DFT results

gas-phase dissociation NiF(dmap)⁺ → Ni(dmap)⁺ + F, dmap: 1-dimethylamino-2-propoxo by ωB97M-V//ωB97X-D3(BJ) (remark: not checked against measurements) -> dissociation energy (T = 0 K) 3.25 eV
ReO3⁺ formation via neutral loss of NH2 from ReO3(NH2)⁺ in the gas phase by ωB97M-V//ωB97X-D3(BJ) (remark: not checked against measurements) -> dissociation energy (T = 0 K) 3.80 eV
gas-phase dissociation Si(NMe2)(OMe)⁺ → Si(NMe2) + OCH3⁺ (rearranged) by ωB97M-V//ωB97X-D3(BJ) (remark: not checked against measurements) -> dissociation energy (T = 0 K) 3.66 eV
fragmentation of gas-phase SnH2(CO)⁺ to CO⁺ and neutral SnH2 by ωB97M-V//ωB97X-D3(BJ) (remark: not checked against measurements) -> dissociation energy (T = 0 K) 6.45 eV
gas-phase F-loss channel [WF5]⁺ → [WF4]⁺ + F by ωB97M-V//ωB97X-D3(BJ) (remark: not checked against measurements) -> dissociation energy (T = 0 K) 4.47 eV
the gas-phase dissociation AlCl2(dmp)⁻ → AlCl(dmp)⁻ + Cl, dmp: 3-dimethylaminopropyl by ωB97M-V//ωB97X-D3(BJ) (remark: not checked against measurements; the ion is at best metastable; a dipole-bound anion wouldn't show in this basis) -> dissociation energy (T = 0 K) 4.01 eV
gas-phase dissociation Zr(tBu)Cl3⁺ → ZrCl3 + tBu⁺ by ωB97M-V//ωB97X-D3(BJ) (remark: not checked against measurements) -> dissociation energy (T = 0 K) 1.09 eV
fragmentation of gas-phase RuF2(CO)⁺ to CO⁺ and neutral RuF2 by ωB97M-V//ωB97X-D3(BJ) (remark: not checked against measurements) -> dissociation energy (T = 0 K) 5.83 eV
formation of the H⁺ fragment ion from gaseous SbH2(NCO)⁺ by neutral loss of SbH(NCO) by ωB97M-V//ωB97X-D3(BJ) (remark: not checked against measurements) -> dissociation energy (T = 0 K) 6.72 eV
gas-phase dissociation Mo(NMe2)3⁻ → Mo(NMe2)2 + NMe2⁻ by ωB97M-V//ωB97X-D3(BJ) (remark: not checked against measurements) -> dissociation energy (T = 0 K) 2.92 eV
fragmentation of gas-phase ZnF(OH)⁺ to OH⁺ and neutral ZnF by ωB97M-V//ωB97X-D3(BJ) (remark: not checked against measurements) -> dissociation energy (T = 0 K) 5.72 eV
the gas-phase dissociation ReO(OMe)⁺ → ReO⁺ + OCH3 by ωB97M-V//ωB97X-D3(BJ) (remark: not checked against measurements; a ground state's spin is unsure) -> dissociation energy (T = 0 K) 5.02 eV
gas-phase dissociation BCl3(AsH3)⁺ (in loosely held pieces) → BCl2(AsH3) + Cl⁺ by ωB97M-V//ωB97X-D3(BJ) (remark: not checked against measurements; DFT may falsely share the charge between the ion's pieces) -> dissociation energy (T = 0 K) 8.59 eV
gas-phase O-loss channel [ReO2F2]⁺ → [ReOF2]⁺ + O by ωB97M-V//ωB97X-D3(BJ) (remark: not checked against measurements; a ground state's spin is unsure) -> dissociation energy (T = 0 K) 5.69 eV
gas-phase dissociation TiCl4(NMe3)⁺ (in loosely held pieces) → TiCl4 + NMe3⁺ by ωB97M-V//ωB97X-D3(BJ) (remark: not checked against measurements) -> dissociation energy (T = 0 K) 0.31 eV
gas-phase dissociation ZnEt(OMe)⁺ → ZnEt + OCH3⁺ (rearranged) by ωB97M-V//ωB97X-D3(BJ) (remark: not checked against measurements) -> dissociation energy (T = 0 K) 1.83 eV
gas-phase dissociation MoEtCl3⁺ (rearranged) → MoCl3⁺ + C2H5 by ωB97M-V//ωB97X-D3(BJ) (remark: not checked against measurements) -> dissociation energy (T = 0 K) 3.00 eV
the gas-phase dissociation BH(NHMe)2⁺ → B(NHMe)2 + H⁺ by ωB97M-V//ωB97X-D3(BJ) (remark: not checked against measurements) -> dissociation energy (T = 0 K) 9.83 eV
gas-phase dissociation PMe2(NCO)⁺ → PMe2⁺ + NCO by ωB97M-V//ωB97X-D3(BJ) (remark: not checked against measurements) -> dissociation energy (T = 0 K) 3.46 eV
gas-phase dissociation Sb(OEt)⁻ → Sb⁻ + OEt by ωB97M-V//ωB97X-D3(BJ) (remark: not checked against measurements; a structure keeps a stray imaginary mode) -> dissociation energy (T = 0 K) 2.56 eV
gas-phase decomposition of the Hf(NH2)3⁻ anion to NH2⁻ and neutral Hf(NH2)2 by ωB97M-V//ωB97X-D3(BJ) (remark: not checked against measurements; the spin-orbit correction may lower a closed shell slightly too much) -> dissociation energy (T = 0 K) 3.78 eV
formation of the Cl⁺ fragment ion from gaseous RuCl2(OH)⁺ by neutral loss of RuCl(OH) by ωB97M-V//ωB97X-D3(BJ) (remark: not checked against measurements) -> dissociation energy (T = 0 K) 6.29 eV
gas-phase dissociation Ru(NMe2)3⁻ → Ru(NMe2)2⁻ + NMe2 by ωB97M-V//ωB97X-D3(BJ) (remark: not checked against measurements; a ground state's spin is unsure) -> dissociation energy (T = 0 K) 2.59 eV
gas-phase dissociation GaMe2(NH2)⁺ → GaMe2 + NH2⁺ by ωB97M-V//ωB97X-D3(BJ) (remark: not checked against measurements) -> dissociation energy (T = 0 K) 6.50 eV
gas-phase dissociation Sn(SiMe3)Cl3⁺ → Sn(SiMe3)Cl2 + Cl⁺ by ωB97M-V//ωB97X-D3(BJ) (remark: not checked against measurements) -> dissociation energy (T = 0 K) 7.68 eV
the gas-phase dissociation BiBr⁺ → Bi⁺ + Br by ωB97M-V//ωB97X-D3(BJ) (remark: not checked against measurements; an atom's spin-orbit lowering may be too small) -> dissociation energy (T = 0 K) 1.78 eV
gas-phase reaction SF2Br⁻ → SFBr + F⁻ by ωB97M-V//ωB97X-D3(BJ) (remark: not checked against measurements) -> dissociation energy (T = 0 K) 2.34 eV
gas-phase dissociation InMeF⁻ → InF⁻ + CH3 by ωB97M-V//ωB97X-D3(BJ) (remark: not checked against measurements) -> dissociation energy (T = 0 K) 2.24 eV
gas-phase dissociation CH2tBu⁺ (rearranged) → Me2C=CH2 + CH3⁺, parent molecule: neopentyl radical by ωB97M-V//ωB97X-D3(BJ) (remark: not checked against measurements) -> dissociation energy (T = 0 K) 4.20 eV
gas-phase dissociation tBu-dad⁻ → (CH3)3CNCHCHN + tBu⁻, parent molecule: 1,4-di-tert-butyl-1,4-diazabutadiene by ωB97M-V//ωB97X-D3(BJ) (remark: not checked against measurements) -> dissociation energy (T = 0 K) 3.48 eV
formation of the I⁺ fragment ion from gaseous CH2ClI⁺ by neutral loss of CH2Cl by ωB97M-V//ωB97X-D3(BJ) (remark: not checked against measurements) -> dissociation energy (T = 0 K) 2.68 eV
gas-phase dissociation NbO(OMe)2⁺ → Nb(OMe)2⁺ + O by ωB97M-V//ωB97X-D3(BJ) (remark: not checked against measurements; unsure, as CCSD(T) disagrees) -> dissociation energy (T = 0 K) 6.55 eV